Simulation summary

a shorted capacitor of polar (Pca21) Hf0.5Zr0.5O2 (111) between Pt(111) electrodes, 6 cation planes thick, ordered alloy, fcc Pt strained to fit the film, abrupt single-domain model, polarization counted from cubic fluorite, with Al in place of all the outermost cations and 1/2 O removed for each outermost cation at its top interface, at the top electrode by LDA on r2SCAN+rVV10 geometries (remark: the same calculation in r2SCAN+rVV10 missed its lab check; an electrode reconstructed; includes any change in the interface's bonding) → change in electron Schottky barrier height on polarization reversal (P away from minus toward the electrode) -0.45 eV
a shorted capacitor of polar (Pca21) Hf0.5Zr0.5O2 (111) between Ir(111) electrodes, 6 cation planes thick, ordered alloy, fcc Ir strained to fit the film, abrupt single-domain model, polarization counted from cubic fluorite, with 1/2 H added for each outermost cation at its top interface, at the bottom electrode by RPBE on r2SCAN+rVV10 geometries (remark: the same calculation in r2SCAN+rVV10 missed its lab check; includes any change in the interface's bonding) → change in electron Schottky barrier height on polarization reversal (P away from minus toward the electrode) -0.17 eV
wurtzite Al₀.₆₇Sc₀.₃₃N(0001) capacitor with short-circuited Mo(110) electrodes, 8 cation planes thick, ordered alloy with zigzag chains of the rarer cation, bcc Mo strained to fit the film, single domain, with Y in place of all the outermost cations at its top interface, at the top electrode by spin-polarized r2SCAN+rVV10 on geometries relaxed without spin (remark: the same calculation in r2SCAN+rVV10 missed its lab check; an interface reacted; carriers spilled into the film in r2SCAN+rVV10, so barriers and fields reflect a pinned band edge, not the interface; includes any change in the interface's bonding) → change in electron Schottky barrier height on polarization reversal (P away from minus toward the electrode) -2.15 eV
a shorted capacitor of polar (Pca21) HfO2 (001) between Zr-ended ZrB2(0001) electrodes, 8 cation planes thick, AlB2-type ZrB2 strained to fit the film, abrupt single-domain model, polarization counted from cubic fluorite by r2SCAN+rVV10 (remark: this method missed its lab check; includes any change in the interface's bonding) → change in electron Schottky barrier height on polarization reversal (P away from minus toward the electrode) 0.64 eV, λ_eff 0.059 angstrom
a shorted capacitor of polar (Pca21) Hf0.5Zr0.5O2 (001) between W(110) electrodes, 8 cation planes thick, ordered alloy, bcc W strained to fit the film, abrupt single-domain model, polarization counted from cubic fluorite, with Ti in place of all the outermost cations at its top interface, at the top electrode by LDA on r2SCAN+rVV10 geometries (remark: the same calculation in r2SCAN+rVV10 missed its lab check; includes any change in the interface's bonding) → change in electron Schottky barrier height on polarization reversal (P away from minus toward the electrode) -0.31 eV
shorted FeCAP made of (111)-oriented Pca21 Hf₀.₅Zr₀.₅O₂ and Ru(0001) electrodes, 6 cation planes thick, ordered alloy, hcp Ru strained to fit the film, abrupt single-domain model, polarization counted from cubic fluorite, with Mg in place of all the outermost cations and 1 O removed for each outermost cation at its top interface, at the top electrode by r2SCAN+rVV10 (remark: this method missed its lab check; includes any change in the interface's bonding) → change in electron Schottky barrier height on polarization reversal (P away from minus toward the electrode) 0.62 eV, λ_eff 0.098 angstrom
short-circuited TiN(111)/Hf₀.₅Zr₀.₅O₂(001)/TiN(111) capacitor with a polar Pca2_1 film and Ti-terminated electrodes, 8 cation planes thick, ordered alloy, rock-salt TiN strained to fit the film, abrupt single-domain model, polarization counted from cubic fluorite, with Pt in place of the metal of the electrode's first plane at its top interface, at the top electrode by PBEsol with a finer k-mesh on r2SCAN+rVV10 geometries (remark: the same calculation in r2SCAN+rVV10 missed its lab check; an electrode reconstructed; includes any change in the interface's bonding) → change in electron Schottky barrier height on polarization reversal (P away from minus toward the electrode) -0.20 eV
a shorted capacitor of polar (Pca21) Hf0.5Zr0.5O2 (001) on Ti-ended TiN(111) and under W(110), 8 cation planes thick, ordered alloy, rock-salt TiN and bcc W strained to fit the film, abrupt single-domain model, polarization counted from cubic fluorite, at the top electrode by PBEsol with a finer k-mesh on r2SCAN+rVV10 geometries (remark: the same calculation in r2SCAN+rVV10 missed its lab check; includes any change in the interface's bonding) → change in electron Schottky barrier height on polarization reversal (P away from minus toward the electrode) -0.57 eV
wurtzite Al₀.₆₇Sc₀.₃₃N(0001) capacitor with short-circuited Pt(111) electrodes, 8 cation planes thick, ordered alloy with zigzag chains of the rarer cation, fcc Pt strained to fit the film, abrupt single-domain model, with 1 N removed and 1 O added for each outermost cation at its top interface, at the top electrode by RPBE on r2SCAN+rVV10 geometries (remark: the same calculation in r2SCAN+rVV10 missed its lab check; a band edge is near the Fermi level in r2SCAN+rVV10, so carriers may spill into the film; includes any change in the interface's bonding) → change in electron Schottky barrier height on polarization reversal (P away from minus toward the electrode) 1.76 eV
a shorted capacitor of wurtzite Al0.67Sc0.33N (0001) between Ti-ended TiN(111) electrodes, 8 cation planes thick, ordered alloy with zigzag chains of the rarer cation, rock-salt TiN strained to fit the film, abrupt single-domain model, with 1/3 N removed and 1/3 O added for each outermost cation at its top interface, at the top electrode by PBEsol on r2SCAN+rVV10 geometries (remark: the same calculation in r2SCAN+rVV10 missed its lab check; the electrode is strained by up to 5.6%; a band edge may be pinned at the Fermi level; includes any change in the interface's bonding) → change in electron Schottky barrier height on polarization reversal (P away from minus toward the electrode) -0.39 eV
shorted capacitor of tetragonal (P4mm) BaTiO3 (001) between Ru(0001) electrodes, 11 cation planes thick, ending in TiO2, hcp Ru strained to fit the film, abrupt single-domain model by LDA on r2SCAN+rVV10 geometries (remark: the same calculation in r2SCAN+rVV10 missed its lab check; carriers spilled into the film in r2SCAN+rVV10, so barriers and fields reflect a pinned band edge, not the interface; includes any change in the interface's bonding) → change in electron Schottky barrier height on polarization reversal (P away from minus toward the electrode) 0.25 eV
tetragonal P4mm PbTiO₃(001) ferroelectric capacitor with Al(001) electrodes under short-circuit boundary conditions, 16 cation planes thick, ending in TiO2 below and PbO above, fcc Al strained to fit the film, abrupt single-domain model, at the top electrode by RPBE on r2SCAN+rVV10 geometries (remark: the same calculation in r2SCAN+rVV10 missed its lab check; carriers spilled into the film in r2SCAN+rVV10, so barriers and fields reflect a pinned band edge, not the interface; an electrode reconstructed; sensitive to the k-mesh; includes any change in the interface's bonding) → change in electron Schottky barrier height on polarization reversal (P away from minus toward the electrode) -0.02 eV
a shorted capacitor of polar (Pca21) HfO2 (001) between C-ended TaC(111) electrodes, 8 cation planes thick, rock-salt TaC strained to fit the film, single domain, polarization counted from cubic fluorite by RPBE on r2SCAN+rVV10 geometries (remark: the same calculation in r2SCAN+rVV10 missed its lab check; an electrode reconstructed; an interface reacted; includes any change in the interface's bonding) → change in electron Schottky barrier height on polarization reversal (P away from minus toward the electrode) -0.87 eV
shorted FeCAP made of (001)-oriented Pca21 Hf₀.₅Zr₀.₅O₂ and Mo(110) electrodes, 8 cation planes thick, ordered alloy, bcc Mo strained to fit the film, abrupt single-domain model, polarization counted from cubic fluorite, with Mo in place of all the outermost cations and 1 O added for each outermost cation at its top interface, at the top electrode by spin-polarized r2SCAN+rVV10 on geometries relaxed without spin (remark: the same calculation in r2SCAN+rVV10 missed its lab check; sensitive to spin; includes any change in the interface's bonding) → change in electron Schottky barrier height on polarization reversal (P away from minus toward the electrode) 0.52 eV
shorted FeCAP made of (111)-oriented Pca21 ZrO₂ and Re(0001) electrodes, thickness 6 cation layers, hcp-Re strained to the film's in-plane lattice, single domain, abrupt interfaces, cubic fluorite as the polarization reference by LDA on r2SCAN+rVV10 geometries (remark: the same calculation in r2SCAN+rVV10 missed its lab check; includes any change in the interface's bonding) → change in electron Schottky barrier height on polarization reversal (P away from minus toward the electrode) 0.17 eV
tetragonal P4mm PbZr₀.₅Ti₀.₅O₃(001) ferroelectric capacitor with Rh(001) electrodes under short-circuit boundary conditions, film thickness 17 cation planes ending in (Zr,Ti)O₂, alloy treated as ordered, fcc Rh matched to the film, single-domain model with abrupt interfaces by TASK on r2SCAN+rVV10 geometries (remark: the same calculation in r2SCAN+rVV10 missed its lab check; the electrode is strained by up to 6.0%; includes any change in the interface's bonding) → change in electron Schottky barrier height on polarization reversal (P away from minus toward the electrode) 1.11 eV